Relaxed structures from a DFT study of Ru substituting for Al at the coincidence interface of NiAl(110) with Si-terminated 3C-SiC(111)

They can include metastable forms and reference structures, such as a clean host or a free molecule. Learned potentials proposed many of the starting structures, and made any amorphous part.

A periodic cell (Al59C56Ni60RuSi56), relaxed in r2SCAN with the first 48 atoms held:
232
Lattice="0 8.0993 0 -14.3177 0 0 -0.8607 0.5559 22.5271" pbc="T T T"
Ni -14.124 4.299 0.047
Ni -2.781 4.528 0.047
Al -9.763 6.338 0.011
Al -7.002 6.496 0.005
Ni -11.021 0.296 0.065
Ni -5.818 0.423 0.099
Ni -11.247 4.211 0.06
Ni -5.642 4.622 0.052
Ni -8.423 0.362 0.175
Si -0.983 2.911 19.941
Si -4.018 3.498 19.939
Si -2.995 0.574 19.981
Si -6.059 1.154 20.046
Si -12.248 2.318 19.992
Si -7.07 4.089 19.998
Si -10.185 4.643 19.998
Si -13.252 5.197 19.985
Si -1.98 5.768 19.963
Si -5.034 6.35 19.972
Si -8.126 6.944 19.963
Si -11.228 7.547 19.997
Si -14.271 8.115 19.969
Si -9.154 1.729 20.083
C -5.705 2.917 20.533
C -12.92 6.954 20.512
C -13.958 1.771 20.632
C -2.678 2.324 20.575
C -11.867 4.051 20.627
C -14.94 4.632 20.563
C -3.672 5.217 20.558
C -6.752 5.821 20.614
C -9.829 6.373 20.64
C -1.64 7.537 20.566
C -7.776 0.564 20.729
C -10.888 1.192 20.685
C -8.787 3.513 20.653
C -4.682 8.102 20.661
Ni -14.864 0.825 22.399
Ni -3.714 1.017 22.411
Al -13.605 2.851 22.443
Al -10.721 2.905 22.385
Al -2.242 3.004 22.447
Ni -9.293 4.966 22.406
Al -13.447 6.874 22.447
Al -7.948 3.015 22.503
Al -5.167 3.062 22.468
Al -2.092 6.977 22.46
Al -5.022 7.127 22.519
Al -1.282 0.383 1.845
Al -12.694 0.337 1.911
Al -4.183 0.429 1.946
Ni -14.184 2.377 1.936
Ni -2.778 2.432 1.897
Ni -5.645 2.46 1.946
Ni -14.107 6.428 1.867
Ni -11.241 6.403 1.936
Ni -2.696 6.477 1.927
Ni -11.271 2.334 1.976
Ni -8.465 2.391 1.977
Al -12.703 4.384 1.983
Al -9.836 4.394 1.994
Al -7.045 4.449 1.997
Al -1.283 4.429 1.959
Al -4.181 4.47 1.992
Ni -8.417 6.466 2.036
Ni -5.601 6.512 2.02
Al -9.843 0.357 2.093
Al -7.031 0.412 2.113
Ni -14.171 0.411 3.892
Ni -2.707 0.378 3.909
Al -1.251 6.475 3.945
Ni -11.317 0.407 4.016
Ni -5.562 0.374 4.038
Al -12.739 2.406 3.981
Al -9.858 2.419 4.045
Al -4.158 2.419 4.012
Al -1.321 2.407 3.971
Ni -14.166 4.421 3.983
Ni -11.297 4.419 4.003
Ni -8.438 4.442 4.026
Ni -5.589 4.464 3.997
Ni -2.711 4.45 3.977
Al -12.728 6.46 3.981
Al -9.884 6.451 4.048
Al -4.129 6.474 3.988
Ni -8.44 0.393 4.106
Al -6.993 2.427 4.068
Al -7.014 6.465 4.064
Al -12.771 0.402 5.992
Al -4.105 0.396 5.996
Al -1.282 0.406 5.951
Ni -14.187 2.438 5.987
Ni -11.32 2.431 6.038
Al -4.151 4.447 5.987
Al -1.279 4.444 5.977
Al -12.742 4.462 6.025
Ni -14.171 6.465 6.021
Ni -5.553 6.475 6.037
Ni -2.679 6.464 5.988
Al -9.895 0.407 6.057
Al -6.972 0.413 6.066
Ni -8.432 2.409 6.101
Ni -2.751 2.437 6.115
Al -7.003 4.436 6.062
Al -9.873 4.454 6.067
Ni -11.331 6.493 6.074
Ni -8.458 6.495 6.08
Ni -5.514 2.412 6.165
Ni -2.683 4.495 7.921
Ni -8.425 0.412 8.034
Ni -5.477 0.393 8.029
Ni -2.698 0.377 7.988
Ni -14.202 0.464 7.993
Ni -11.35 0.456 8.024
Al -12.794 2.457 8.021
Ni -14.236 4.447 8.036
Ni -5.549 4.516 8.016
Al -4.075 6.455 8.041
Al -9.891 2.448 8.098
Al -1.323 2.42 8.065
Ni -8.417 4.449 8.134
Ni -11.352 4.459 8.088
Al -12.775 6.501 8.098
Al -9.904 6.487 8.1
Al -6.99 6.491 8.054
Al -1.238 6.495 8.066
Al -6.96 2.423 8.158
Al -4.098 2.516 8.363
Al -12.781 0.432 10.013
Al -9.889 0.411 10.047
Al -1.258 0.364 10.023
Ni -11.485 2.436 10.042
Al -1.469 4.345 10.014
Al -12.803 4.486 10.024
Ni -5.445 6.467 10.003
Al -6.987 0.336 10.051
Al -4.101 0.338 10.052
Ni -8.513 2.345 10.13
Ni -14.276 2.485 10.058
Al -9.896 4.484 10.063
Al -6.9 4.461 10.061
Ni -2.602 6.416 10.073
Ni -8.399 6.537 10.051
Ru -4.114 4.359 10.198
Ni -11.335 6.619 10.153
Ni -14.136 6.515 10.296
Ni -5.617 2.232 10.438
Ni -2.636 2.169 10.809
Si -12.199 2.284 12.324
Si -2.067 5.78 12.344
Si -5.121 6.315 12.326
Si -9.137 1.718 12.389
Si -0.933 2.835 12.367
Si -4.105 3.444 12.405
Si -13.294 5.225 12.425
Si -8.168 6.871 12.368
Si -11.203 7.429 12.41
Si -14.262 7.99 12.419
Si -3.018 0.538 12.483
Si -6.095 1.135 12.464
Si -7.152 3.993 12.494
Si -10.204 4.609 12.493
C -7.797 0.53 13.05
C -10.85 1.111 13.018
C -13.906 1.673 13.008
C -2.689 2.305 13.032
C -0.681 4.604 13.003
C -3.74 5.196 13.029
C -4.735 8.054 13.042
C -5.769 2.861 13.114
C -8.843 3.435 13.117
C -11.922 4.026 13.051
C -6.789 5.753 13.066
C -9.84 6.335 13.12
C -12.894 6.913 13.123
C -1.664 7.485 13.066
Si -10.862 1.13 14.933
Si -13.926 1.703 14.92
Si -2.689 2.297 14.939
Si -0.659 4.606 14.917
Si -3.726 5.187 14.932
Si -4.734 8.064 14.945
Si -7.801 0.549 14.952
Si -5.762 2.863 14.995
Si -8.83 3.442 14.995
Si -11.903 4.026 14.95
Si -6.781 5.763 14.951
Si -9.839 6.345 14.984
Si -12.902 6.917 14.984
Si -1.663 7.49 14.954
C -1.321 1.144 15.543
C -13.606 3.451 15.546
C -2.352 4.039 15.54
C -12.561 0.567 15.576
C -4.385 1.709 15.569
C -7.461 2.287 15.613
C -10.535 2.869 15.594
C -5.414 4.616 15.577
C -8.474 5.191 15.6
C -11.54 5.763 15.598
C -14.614 6.341 15.567
C -3.366 6.923 15.564
C -6.432 7.505 15.576
C -9.497 8.094 15.593
Si -1.324 1.151 17.441
Si -13.599 3.466 17.445
Si -2.343 4.05 17.435
Si -12.569 0.575 17.466
Si -4.386 1.722 17.47
Si -7.453 2.299 17.511
Si -10.525 2.88 17.495
Si -5.406 4.624 17.465
Si -8.47 5.195 17.48
Si -11.542 5.771 17.482
Si -14.609 6.352 17.461
Si -3.359 6.935 17.457
Si -6.424 7.518 17.469
Si -9.499 8.105 17.484
C -3.019 0.578 18.08
C -6.087 1.143 18.125
C -12.235 2.315 18.102
C -0.981 2.894 18.052
C -4.033 3.473 18.05
C -7.104 4.054 18.102
C -10.169 4.624 18.109
C -13.241 5.195 18.077
C -1.991 5.787 18.062
C -5.059 6.373 18.082
C -8.129 6.95 18.092
C -11.192 7.526 18.104
C -14.274 8.113 18.069
C -9.156 1.733 18.161

A periodic cell (Al59C56Ni60RuSi56), relaxed in r2SCAN with the first 48 atoms held:
232
Lattice="0 8.0993 0 -14.3177 0 0 -0.8607 0.5559 22.5271" pbc="T T T"
Ni -14.124 4.299 0.047
Ni -2.781 4.528 0.047
Al -9.763 6.338 0.011
Al -7.002 6.496 0.005
Ni -11.021 0.296 0.065
Ni -5.818 0.423 0.099
Ni -11.247 4.211 0.06
Ni -5.642 4.622 0.052
Ni -8.423 0.362 0.175
Si -0.983 2.911 19.941
Si -4.018 3.498 19.939
Si -2.995 0.574 19.981
Si -6.059 1.154 20.046
Si -12.248 2.318 19.992
Si -7.07 4.089 19.998
Si -10.185 4.643 19.998
Si -13.252 5.197 19.985
Si -1.98 5.768 19.963
Si -5.034 6.35 19.972
Si -8.126 6.944 19.963
Si -11.228 7.547 19.997
Si -14.271 8.115 19.969
Si -9.154 1.729 20.083
C -5.705 2.917 20.533
C -12.92 6.954 20.512
C -13.958 1.771 20.632
C -2.678 2.324 20.575
C -11.867 4.051 20.627
C -14.94 4.632 20.563
C -3.672 5.217 20.558
C -6.752 5.821 20.614
C -9.829 6.373 20.64
C -1.64 7.537 20.566
C -7.776 0.564 20.729
C -10.888 1.192 20.685
C -8.787 3.513 20.653
C -4.682 8.102 20.661
Ni -14.864 0.825 22.399
Ni -3.714 1.017 22.411
Al -13.605 2.851 22.443
Al -10.721 2.905 22.385
Al -2.242 3.004 22.447
Ni -9.293 4.966 22.406
Al -13.447 6.874 22.447
Al -7.948 3.015 22.503
Al -5.167 3.062 22.468
Al -2.092 6.977 22.46
Al -5.022 7.127 22.519
Al -1.277 0.345 1.844
Al -12.689 0.294 1.91
Ni -14.177 2.335 1.93
Ni -2.776 2.397 1.892
Ni -14.102 6.383 1.861
Ni -11.233 6.355 1.923
Ni -2.692 6.43 1.941
Al -4.165 0.385 1.953
Ni -11.261 2.291 1.98
Ni -8.452 2.338 1.992
Ni -5.632 2.405 1.953
Al -12.698 4.33 1.981
Al -9.823 4.342 1.985
Al -7.031 4.398 1.998
Al -4.174 4.42 1.992
Al -1.277 4.38 1.957
Ni -8.403 6.414 2.026
Ni -5.586 6.468 2.023
Al -9.832 0.299 2.091
Al -7.022 0.353 2.115
Ni -14.165 0.283 3.895
Ni -2.681 0.258 3.92
Al -1.239 6.365 3.944
Ni -11.3 0.299 3.998
Ni -5.543 0.272 4.035
Al -12.751 2.294 3.996
Al -4.115 2.308 4.027
Al -1.289 2.298 3.968
Ni -14.151 4.339 3.974
Ni -11.272 4.298 3.987
Ni -8.421 4.315 4.019
Ni -5.57 4.344 4.001
Ni -2.697 4.354 3.978
Al -9.86 6.338 4.04
Al -12.694 6.351 3.958
Al -4.125 6.365 3.997
Ni -8.418 0.281 4.112
Al -9.855 2.3 4.058
Al -6.971 2.314 4.072
Al -6.999 6.349 4.063
Al -12.739 0.23 5.962
Al -9.883 0.24 6.049
Al -4.075 0.234 5.999
Al -1.247 0.252 5.976
Al -12.707 4.281 5.983
Al -4.123 4.265 6.007
Al -1.256 4.264 5.976
Ni -14.126 6.281 5.975
Ni -5.55 6.305 6.046
Ni -2.672 6.284 5.983
Al -6.947 0.242 6.075
Ni -8.406 2.238 6.09
Ni -5.48 2.229 6.145
Ni -14.202 2.27 6.07
Ni -11.351 2.255 6.067
Ni -2.629 2.265 6.121
Al -9.854 4.28 6.054
Al -6.976 4.266 6.067
Ni -11.286 6.308 6.058
Ni -8.425 6.327 6.094
Ni -14.132 4.296 7.927
Ni -2.658 4.301 7.945
Ni -14.118 8.157 7.918
Ni -8.415 0.213 8.033
Ni -11.342 0.258 8.012
Al -4.076 6.235 8.027
Al -1.197 6.231 8.014
Ni -2.645 8.135 7.952
Al -12.934 2.186 8.145
Al -9.89 2.232 8.058
Al -6.946 2.212 8.133
Ni -11.352 4.202 8.051
Ni -8.425 4.238 8.105
Ni -5.499 4.203 8.096
Al -12.688 6.248 8.088
Al -9.884 6.275 8.107
Al -6.958 6.265 8.082
Ni -5.451 8.276 8.055
Al -3.909 2.182 8.214
Ru -1.238 2.152 8.427
Ni -11.419 2.213 10.018
Al -1.238 4.073 9.976
Al -12.767 4.179 10.028
Al -9.885 4.241 10.04
Al -4.054 4.249 10.023
Ni -2.51 6.169 10.04
Ni -5.425 6.277 10.028
Al -12.726 8.215 9.997
Al -9.87 8.29 10.028
Al -1.231 8.299 9.977
Ni -8.541 2.145 10.067
Al -6.972 4.255 10.062
Ni -8.378 6.367 10.088
Al -3.999 8.23 10.051
Al -6.944 8.267 10.052
Ni -5.509 2.09 10.171
Ni -14.105 6.135 10.162
Ni -11.268 6.341 10.246
Ni -14.022 2.006 10.858
Ni -2.789 2.238 10.89
Si -9.153 1.759 12.347
Si -12.183 2.351 12.342
Si -2.079 5.813 12.313
Si -5.153 6.347 12.339
Si -6.105 1.184 12.405
Si -13.332 5.262 12.38
Si -8.176 6.907 12.388
Si -11.221 7.464 12.406
Si -14.298 8.093 12.42
Si -3.066 0.543 12.486
Si -1.032 2.932 12.507
Si -4.134 3.461 12.482
Si -7.172 4.063 12.493
Si -10.233 4.679 12.468
C -7.811 0.578 13.032
C -10.867 1.151 13.006
C -13.942 1.763 13.007
C -11.943 4.087 13.048
C -0.706 4.674 13.044
C -3.758 5.219 13.033
C -1.679 7.526 13.049
C -2.728 2.314 13.061
C -5.805 2.898 13.116
C -8.872 3.484 13.091
C -6.812 5.799 13.103
C -9.857 6.384 13.126
C -12.938 6.971 13.077
C -4.769 8.087 13.052
Si -7.814 0.584 14.94
Si -10.874 1.166 14.925
Si -13.943 1.756 14.934
Si -11.918 4.068 14.946
Si -0.674 4.651 14.942
Si -3.741 5.217 14.93
Si -1.676 7.522 14.945
Si -4.759 8.094 14.946
Si -2.717 2.318 14.973
Si -5.788 2.896 14.994
Si -8.851 3.478 14.976
Si -6.799 5.798 14.968
Si -9.854 6.379 14.987
Si -12.927 6.956 14.962
C -1.331 1.174 15.541
C -2.367 4.065 15.549
C -12.581 0.605 15.558
C -4.41 1.736 15.579
C -7.485 2.319 15.606
C -10.553 2.904 15.585
C -13.619 3.491 15.553
C -5.429 4.645 15.583
C -8.495 5.22 15.602
C -11.562 5.804 15.587
C -14.627 6.382 15.571
C -3.378 6.954 15.557
C -6.451 7.539 15.585
C -9.512 8.128 15.588
Si -1.331 1.169 17.446
Si -2.353 4.067 17.442
Si -12.579 0.595 17.461
Si -4.401 1.739 17.476
Si -7.466 2.319 17.507
Si -10.534 2.9 17.49
Si -13.605 3.487 17.452
Si -5.415 4.642 17.467
Si -8.482 5.211 17.481
Si -11.555 5.793 17.477
Si -14.617 6.374 17.464
Si -3.367 6.953 17.454
Si -6.436 7.538 17.472
Si -9.507 8.125 17.481
C -3.027 0.593 18.078
C -6.098 1.16 18.127
C -12.242 2.331 18.098
C -0.988 2.91 18.053
C -4.041 3.488 18.053
C -7.114 4.069 18.101
C -10.181 4.642 18.105
C -13.248 5.214 18.076
C -1.998 5.805 18.06
C -5.066 6.39 18.081
C -8.139 6.966 18.092
C -11.201 7.545 18.098
C -14.281 8.13 18.068
C -9.166 1.751 18.159

A periodic cell (Al59C56Ni60RuSi56), relaxed in r2SCAN with the first 48 atoms held:
232
Lattice="0 8.0993 0 -14.3177 0 0 -0.8607 0.5559 22.5271" pbc="T T T"
Ni -14.124 4.299 0.047
Ni -2.781 4.528 0.047
Al -9.763 6.338 0.011
Al -7.002 6.496 0.005
Ni -11.021 0.296 0.065
Ni -5.818 0.423 0.099
Ni -11.247 4.211 0.06
Ni -5.642 4.622 0.052
Ni -8.423 0.362 0.175
Si -0.983 2.911 19.941
Si -4.018 3.498 19.939
Si -2.995 0.574 19.981
Si -6.059 1.154 20.046
Si -12.248 2.318 19.992
Si -7.07 4.089 19.998
Si -10.185 4.643 19.998
Si -13.252 5.197 19.985
Si -1.98 5.768 19.963
Si -5.034 6.35 19.972
Si -8.126 6.944 19.963
Si -11.228 7.547 19.997
Si -14.271 8.115 19.969
Si -9.154 1.729 20.083
C -5.705 2.917 20.533
C -12.92 6.954 20.512
C -13.958 1.771 20.632
C -2.678 2.324 20.575
C -11.867 4.051 20.627
C -14.94 4.632 20.563
C -3.672 5.217 20.558
C -6.752 5.821 20.614
C -9.829 6.373 20.64
C -1.64 7.537 20.566
C -7.776 0.564 20.729
C -10.888 1.192 20.685
C -8.787 3.513 20.653
C -4.682 8.102 20.661
Ni -14.864 0.825 22.399
Ni -3.714 1.017 22.411
Al -13.605 2.851 22.443
Al -10.721 2.905 22.385
Al -2.242 3.004 22.447
Ni -9.293 4.966 22.406
Al -13.447 6.874 22.447
Al -7.948 3.015 22.503
Al -5.167 3.062 22.468
Al -2.092 6.977 22.46
Al -5.022 7.127 22.519
Al -1.278 0.384 1.842
Al -12.692 0.339 1.911
Al -4.182 0.431 1.943
Ni -14.181 2.378 1.931
Ni -2.777 2.434 1.89
Ni -5.647 2.458 1.944
Ni -14.104 6.43 1.865
Ni -11.239 6.405 1.934
Ni -2.696 6.477 1.934
Ni -11.273 2.337 1.976
Ni -8.469 2.392 1.977
Al -12.703 4.387 1.98
Al -9.841 4.394 1.991
Al -1.283 4.432 1.959
Al -7.048 4.45 1.994
Al -4.179 4.472 1.992
Ni -8.424 6.463 2.03
Ni -5.603 6.511 2.023
Al -9.844 0.361 2.096
Al -7.039 0.412 2.112
Ni -14.168 0.42 3.893
Ni -2.702 0.387 3.897
Al -1.245 6.483 3.942
Ni -11.321 0.418 4.02
Ni -5.567 0.39 4.028
Al -12.74 2.415 3.983
Al -4.158 2.43 4
Al -1.312 2.418 3.956
Ni -14.158 4.434 3.978
Ni -11.305 4.429 4.002
Ni -8.447 4.459 4.013
Ni -5.591 4.474 3.995
Ni -2.707 4.467 3.987
Al -12.729 6.471 3.981
Al -9.889 6.465 4.049
Al -4.131 6.488 3.987
Ni -8.447 0.405 4.122
Al -9.86 2.428 4.052
Al -7.01 2.438 4.056
Al -7.021 6.478 4.062
Al -1.278 0.414 5.941
Al -12.777 0.416 5.998
Al -4.113 0.417 5.987
Ni -11.328 2.44 6.044
Ni -14.191 2.453 5.991
Al -12.739 4.473 6.03
Al -9.892 4.467 6.045
Al -7.012 4.458 6.049
Al -4.141 4.452 5.979
Al -1.276 4.459 5.981
Ni -14.174 6.476 6.028
Ni -5.548 6.49 6.028
Ni -2.677 6.473 5.988
Al -9.896 0.426 6.069
Al -6.976 0.417 6.07
Ni -8.415 2.425 6.128
Ni -5.567 2.433 6.112
Ni -2.718 2.454 6.058
Ni -11.344 6.513 6.072
Ni -8.462 6.513 6.08
Ni -2.675 0.335 7.959
Ni -8.397 0.427 8.044
Ni -5.515 0.384 8.033
Ni -14.22 0.47 8.005
Ni -11.362 0.467 8.027
Al -12.797 2.467 8.03
Ni -14.229 4.444 8.02
Ni -8.516 4.509 8.027
Ni -5.463 4.476 7.98
Ni -2.717 4.479 7.974
Al -4.089 6.479 8.025
Al -9.89 2.449 8.114
Al -1.341 2.428 8.067
Ni -11.325 4.478 8.114
Al -12.782 6.508 8.102
Al -9.916 6.528 8.101
Al -6.972 6.452 8.053
Al -1.243 6.48 8.071
Al -4.103 2.393 8.16
Al -6.964 2.519 8.238
Al -4.082 0.33 10.04
Al -12.794 0.443 10.015
Al -6.96 0.379 10.05
Al -1.309 0.393 10.024
Al -4.195 4.393 10.035
Al -1.354 4.415 10.027
Al -12.789 4.498 10.03
Ni -5.474 6.435 10.038
Al -9.894 0.404 10.054
Ni -11.488 2.436 10.052
Ni -14.301 2.489 10.06
Ru -7.004 4.44 10.092
Al -9.803 4.495 10.085
Ni -2.634 6.37 10.074
Ni -8.346 6.568 10.056
Ni -8.525 2.331 10.208
Ni -11.351 6.618 10.151
Ni -14.159 6.549 10.303
Ni -5.517 2.269 10.354
Ni -2.742 2.326 10.837
Si -12.196 2.279 12.326
Si -2.064 5.778 12.342
Si -5.137 6.319 12.344
Si -6.081 1.141 12.444
Si -9.142 1.714 12.408
Si -0.935 2.848 12.369
Si -7.15 4.003 12.405
Si -13.291 5.221 12.434
Si -8.157 6.862 12.38
Si -11.199 7.424 12.408
Si -14.265 7.985 12.418
Si -3.023 0.524 12.473
Si -4.106 3.413 12.486
Si -10.202 4.599 12.5
C -7.792 0.529 13.041
C -10.852 1.105 13.026
C -13.91 1.672 13.001
C -2.676 2.287 13.043
C -0.677 4.606 13.019
C -3.75 5.179 13.022
C -4.734 8.054 13.046
C -5.785 2.863 13.115
C -8.831 3.433 13.112
C -11.921 4.021 13.055
C -6.792 5.75 13.08
C -9.834 6.33 13.114
C -12.893 6.911 13.123
C -1.664 7.482 13.069
Si -10.861 1.127 14.937
Si -13.927 1.702 14.92
Si -0.656 4.605 14.924
Si -3.728 5.184 14.931
Si -4.734 8.065 14.947
Si -7.797 0.546 14.951
Si -2.685 2.293 14.952
Si -5.77 2.866 14.995
Si -8.825 3.44 14.989
Si -11.901 4.023 14.954
Si -6.783 5.759 14.958
Si -9.835 6.341 14.982
Si -12.901 6.915 14.985
Si -1.663 7.489 14.955
C -1.318 1.141 15.548
C -13.605 3.448 15.55
C -2.352 4.038 15.543
C -12.561 0.566 15.576
C -4.387 1.711 15.57
C -7.462 2.283 15.614
C -10.531 2.867 15.593
C -5.415 4.615 15.582
C -8.475 5.187 15.603
C -11.537 5.762 15.597
C -14.612 6.341 15.569
C -3.366 6.921 15.562
C -6.43 7.504 15.579
C -9.495 8.091 15.592
Si -1.323 1.15 17.445
Si -13.597 3.465 17.447
Si -2.343 4.05 17.437
Si -12.569 0.574 17.466
Si -4.387 1.722 17.471
Si -7.453 2.298 17.512
Si -10.523 2.879 17.495
Si -5.406 4.623 17.467
Si -8.471 5.192 17.482
Si -11.541 5.77 17.482
Si -14.608 6.352 17.462
Si -3.359 6.933 17.456
Si -6.424 7.517 17.47
Si -9.497 8.103 17.484
C -3.02 0.577 18.08
C -6.087 1.143 18.126
C -12.234 2.314 18.102
C -0.981 2.893 18.053
C -4.033 3.472 18.051
C -7.105 4.052 18.103
C -10.169 4.623 18.11
C -13.24 5.195 18.077
C -1.99 5.787 18.062
C -5.059 6.372 18.082
C -8.129 6.949 18.093
C -11.191 7.526 18.103
C -14.274 8.112 18.07
C -9.156 1.732 18.162

A periodic cell (Al59C56Ni60RuSi56), relaxed in r2SCAN with the first 48 atoms held:
232
Lattice="0 8.0993 0 -14.3177 0 0 -0.8607 0.5559 22.5271" pbc="T T T"
Ni -14.124 4.299 0.047
Ni -2.781 4.528 0.047
Al -9.763 6.338 0.011
Al -7.002 6.496 0.005
Ni -11.021 0.296 0.065
Ni -5.818 0.423 0.099
Ni -11.247 4.211 0.06
Ni -5.642 4.622 0.052
Ni -8.423 0.362 0.175
Si -0.983 2.911 19.941
Si -4.018 3.498 19.939
Si -2.995 0.574 19.981
Si -6.059 1.154 20.046
Si -12.248 2.318 19.992
Si -7.07 4.089 19.998
Si -10.185 4.643 19.998
Si -13.252 5.197 19.985
Si -1.98 5.768 19.963
Si -5.034 6.35 19.972
Si -8.126 6.944 19.963
Si -11.228 7.547 19.997
Si -14.271 8.115 19.969
Si -9.154 1.729 20.083
C -5.705 2.917 20.533
C -12.92 6.954 20.512
C -13.958 1.771 20.632
C -2.678 2.324 20.575
C -11.867 4.051 20.627
C -14.94 4.632 20.563
C -3.672 5.217 20.558
C -6.752 5.821 20.614
C -9.829 6.373 20.64
C -1.64 7.537 20.566
C -7.776 0.564 20.729
C -10.888 1.192 20.685
C -8.787 3.513 20.653
C -4.682 8.102 20.661
Ni -14.864 0.825 22.399
Ni -3.714 1.017 22.411
Al -13.605 2.851 22.443
Al -10.721 2.905 22.385
Al -2.242 3.004 22.447
Ni -9.293 4.966 22.406
Al -13.447 6.874 22.447
Al -7.948 3.015 22.503
Al -5.167 3.062 22.468
Al -2.092 6.977 22.46
Al -5.022 7.127 22.519
Al -1.281 0.377 1.844
Al -12.688 0.328 1.902
Al -4.179 0.421 1.944
Ni -14.179 2.37 1.924
Ni -2.779 2.427 1.898
Ni -14.106 6.421 1.866
Ni -11.237 6.395 1.933
Ni -2.694 6.471 1.926
Ni -11.266 2.328 1.97
Ni -8.465 2.385 1.968
Ni -5.642 2.45 1.95
Al -12.699 4.377 1.974
Al -9.832 4.387 1.984
Al -7.038 4.442 2.001
Al -1.287 4.423 1.962
Al -4.18 4.464 1.997
Ni -8.414 6.458 2.035
Ni -5.599 6.506 2.02
Al -9.84 0.347 2.087
Al -7.032 0.402 2.112
Ni -14.149 0.394 3.873
Ni -2.706 0.373 3.915
Al -1.297 2.393 3.947
Al -1.238 6.458 3.931
Ni -11.313 0.389 4.006
Ni -5.559 0.37 4.036
Al -12.73 2.389 3.971
Al -9.858 2.401 4.037
Al -7.012 2.413 4.047
Al -4.154 2.405 4.003
Ni -14.143 4.409 3.964
Ni -11.292 4.402 3.985
Ni -8.449 4.427 4.01
Ni -5.577 4.437 4.023
Ni -2.718 4.422 4.004
Al -12.719 6.445 3.98
Al -4.127 6.459 3.983
Ni -8.451 0.373 4.101
Al -9.881 6.435 4.05
Al -7.018 6.445 4.059
Al -1.242 0.386 5.92
Ni -2.625 6.442 5.933
Al -4.115 0.327 6.029
Al -12.759 0.373 5.988
Ni -14.161 2.417 5.977
Ni -11.316 2.401 6.032
Ni -2.714 2.409 6.029
Al -12.723 4.438 6.008
Al -1.254 4.413 5.964
Ni -14.156 6.435 6.031
Ni -5.589 6.454 6.003
Al -9.896 0.374 6.056
Al -6.989 0.386 6.056
Ni -8.444 2.378 6.089
Ni -5.542 2.394 6.074
Al -9.876 4.43 6.053
Al -7.017 4.406 6.058
Al -4.146 4.47 6.069
Ni -11.325 6.464 6.077
Ni -8.45 6.464 6.098
Ni -2.619 0.37 7.92
Ni -14.193 0.42 7.999
Ni -11.346 0.424 8.028
Ni -8.425 0.366 8.041
Ni -5.55 0.386 8.04
Al -12.787 2.419 8.02
Ni -14.196 4.416 8.001
Ni -2.638 4.395 7.973
Al -9.896 2.411 8.088
Al -6.991 2.378 8.141
Al -4.082 2.362 8.121
Al -1.3 2.392 8.061
Ni -5.576 4.335 8.102
Ni -11.345 4.426 8.077
Ni -8.447 4.42 8.113
Al -6.925 6.425 8.067
Ru -4.067 6.427 8.055
Al -1.285 6.448 8.056
Al -12.773 6.474 8.102
Al -9.901 6.459 8.106
Al -4.044 0.26 9.968
Al -12.77 0.4 10.016
Al -1.271 0.354 10.019
Ni -11.481 2.412 10.043
Al -4.085 4.386 9.989
Al -1.279 4.367 10.033
Al -12.774 4.467 10.026
Al -6.974 0.347 10.067
Al -9.887 0.378 10.054
Ni -8.552 2.315 10.119
Ni -14.252 2.444 10.084
Al -7.015 4.423 10.079
Al -9.904 4.462 10.065
Ni -2.568 6.288 10.125
Ni -5.461 6.395 10.067
Ni -8.38 6.53 10.056
Ni -5.473 2.262 10.233
Ni -11.326 6.591 10.167
Ni -14.131 6.501 10.304
Ni -2.728 2.269 10.813
Si -12.204 2.288 12.323
Si -6.087 1.158 12.428
Si -9.143 1.73 12.386
Si -0.94 2.85 12.377
Si -13.301 5.23 12.432
Si -2.062 5.78 12.355
Si -5.153 6.33 12.353
Si -8.176 6.883 12.38
Si -11.21 7.434 12.415
Si -14.271 7.995 12.425
Si -3.03 0.529 12.469
Si -4.108 3.425 12.466
Si -7.162 4.022 12.506
Si -10.211 4.618 12.498
C -7.795 0.547 13.04
C -10.856 1.118 13.019
C -13.914 1.679 13.007
C -2.684 2.294 13.035
C -0.682 4.609 13.026
C -3.755 5.188 13.026
C -4.741 8.069 13.042
C -5.784 2.873 13.118
C -8.851 3.445 13.123
C -11.929 4.031 13.053
C -6.809 5.77 13.101
C -9.847 6.343 13.127
C -12.901 6.919 13.126
C -1.669 7.49 13.072
Si -7.801 0.559 14.948
Si -10.865 1.136 14.933
Si -13.931 1.708 14.924
Si -0.66 4.609 14.928
Si -3.732 5.191 14.932
Si -4.739 8.075 14.945
Si -2.691 2.298 14.95
Si -5.772 2.874 14.999
Si -8.837 3.449 14.999
Si -11.908 4.03 14.954
Si -6.792 5.774 14.971
Si -9.845 6.351 14.989
Si -12.907 6.921 14.988
Si -1.667 7.496 14.957
C -1.323 1.148 15.549
C -2.356 4.043 15.544
C -12.564 0.572 15.576
C -4.391 1.719 15.572
C -7.467 2.294 15.615
C -10.54 2.874 15.596
C -13.609 3.453 15.553
C -5.42 4.624 15.585
C -8.483 5.197 15.61
C -11.545 5.768 15.601
C -14.618 6.347 15.571
C -3.372 6.929 15.561
C -6.435 7.516 15.582
C -9.499 8.101 15.592
Si -1.325 1.154 17.445
Si -13.6 3.468 17.449
Si -2.346 4.053 17.438
Si -12.571 0.578 17.467
Si -4.389 1.726 17.472
Si -7.456 2.303 17.513
Si -10.528 2.883 17.497
Si -5.409 4.628 17.468
Si -8.475 5.198 17.486
Si -11.545 5.773 17.484
Si -14.612 6.356 17.463
Si -3.362 6.938 17.456
Si -6.427 7.524 17.472
Si -9.5 8.109 17.483
C -3.022 0.581 18.08
C -6.089 1.148 18.128
C -12.236 2.316 18.104
C -0.983 2.897 18.054
C -4.035 3.476 18.052
C -7.107 4.057 18.104
C -10.173 4.626 18.112
C -13.243 5.197 18.079
C -1.994 5.791 18.062
C -5.062 6.377 18.083
C -8.131 6.954 18.093
C -11.193 7.529 18.103
C -14.276 8.115 18.07
C -9.159 1.736 18.162
